compound & symmetry & method & result \\
\hline
C$_{8}$H$_{8}$N$_{2}$O$_{4}$ & #2 & r2SCAN+rVV10 shifted to the HSE06 gap & long-wavelength refractive index 1.88; electronic contribution to the dielectric constant 3.52; index of refraction at 589 nm 2.02; long-wavelength Δn 0.712; birefringence Δn at 589 nm 0.996; photon energy hν at the 1 per micron onset of direct absorption 3.02 eV \\
BaPdSbO6 & P312 & r2SCAN meta-GGA & shear elastic modulus 23.2 GPa; tensile modulus 64.3 GPa; Poisson's ratio σ 0.39; mass density 5.49 g/cm³; bulk modulus (K) 88.4 GPa; universal anisotropy 6.9 \\
SnIn$_{4}$Se$_{8}$ & #160 & r2SCAN+rVV10 & B/G 2.96; longitudinal sound velocity 3.47 km s⁻¹; S-wave velocity V$_{S}$ 1.68 km s⁻¹; average acoustic velocity 1.88 km s⁻¹; Debye temp. 187 K; lower limit of lattice thermal conductivity 0.42 W m-1 K-1 \\
Sn$_{2}$AuZr & #123 & r2SCAN meta-GGA & n(Zr 4d) per atom summed over filled states 3.3; zirconium 4d band centre (filled states only, Fermi level at zero) -2.51 eV; n(Au 5d) per atom summed over filled states 9.6; gold 5d band centre (filled states only, Fermi level at zero) -5.05 eV; n(Sn 5s) per atom summed over filled states 1.5; tin 5s band centre (filled states only, Fermi level at zero) -7.72 eV \\
AlNiFe$_{2}$ & #71 & r2SCAN meta-GGA & interband ε$_{2}$ at 0.5 eV 42; interband ε$_{2}$ at 0.75 eV 34; interband ε$_{2}$ at 1 eV 32; interband ε$_{2}$ at 1.25 eV 22; interband ε$_{2}$ at 1.5 eV 18; interband ε$_{2}$ at 2 eV 13 \\
C$_{11}$H$_{15}$ClN$_{2}$O$_{3}$S & #2 & r2SCAN+rVV10 & mean C Bader volume 9.3 Å^3; mean H Bader volume 5.6 Å^3; mean O Bader volume 17.2 Å^3; mean N Bader volume 15.7 Å^3; mean S Bader volume 5.6 Å^3; mean Cl Bader volume 30.4 Å^3 \\
Co$_{9}$La$_{2}$Ca & #166 & r2SCAN meta-GGA & worst-axis ρ$_{0λ}$ 31.0 ×10⁻¹⁶ Ω m²; degree of spin polarization of the current 38 % \\
C7H12O10SZn & Cc & r2SCAN+rVV10 & rate of change of the band gap with pressure -47.6 meV/GPa; theoretical derivative of the band gap with respect to ln V 1.38 eV; theoretical direct-gap volume deformation potential a$_{V}$ 1.38 eV; bulk modulus (K) 29.0 GPa \\